Simulation summary

TaNbNi (Fddd), (010)-oriented surface, 8.4 Å film | DFT-r2SCAN | specific surface energy: 2.72 J/m2